Crystal; Symmetry; System; Method; Remark; net spin moment [μB per atom]
La2FeAlO6; Fm-3m, #225; P = 2.5 GPa; r²SCAN; -; 0.5
La3SnVO8; Cmcm; -; PBE+U; -; 0.0
BiFe2AlO6; R3, #146; -; mBJ; -; 0.0
AlV3O6; R3; -; BLYP; -; 0.6
Co3Ni5B4; Amm2, #38; -; GGA-PBEsol; -; 0.1
NaMnCu2F7; C2/c, #15; -; r²SCAN; -; 0.0
Cs2K2Fe3O6; C2/m, #12; -; PBE+U; -; 0.0
Sr3HfRuO7; I4mm, #107; -; r²SCAN; -; 0.2
Cd2Fe2Ta2O9; P-3c1, #165; -; PBE+U; -; 0.5
MnFe4Co5; P2/m, #10; -; GGA-PBEsol; doubtful; 0.9
Mn3Rh3Sn2; P4mm, #99; -; LDA (VWN); -; 1.0
CeC3O6H3; R3m, #160; -1% (0001) biaxial strain; r²SCAN; -; 0.1